compound & space group & theory & cell volume per atom [A^3/atom] \\
\hline
Cs$_5$Ti$_4$O$_6$F$_9$ & P6$_3$/mmc & HSE06 & 16 \\